First-principles data

formula & system & functional & remark & result \\
\hline
α-cristobalite SiO2(101) surface with 4.9 single silanol groups per nm² & band of the bend of OH bonded to Si (mixed with the Si-O stretch of OH bonded to Si; motion of the slab's own bonds; 3 modes per cell) at the reacting site before the step O-H* + Si(nPr)(OMe)3 → O-Si(nPr)(OMe)2* + MeOH, in-plane cell area of 1.6 nm² & r2SCAN+rVV10 & not checked against measurements & out-of-plane IR intensity per cell 2.8 km/mol \\
β-phase Si3N4 (0001) surface with areal densities of 6.0 NH2/nm² and 6.0 NH/nm² & band of the antisymmetric Si-Cl stretch of Cl bonded to Si (mixed with the symmetric Si-N stretch of NH bonded to two Si; 2 modes per cell) at the reacting site after the step N-H* + SiCl4 → N-SiCl3* + HCl, in-plane cell area of 1.5 nm² & PBEsol & not checked against measurements; the product may have lower forms; less sure, as it couples to atoms that were held; rough, from few k-points & absolute IR intensity A per cell (E ∥ surface, both directions summed) 290 km/mol \\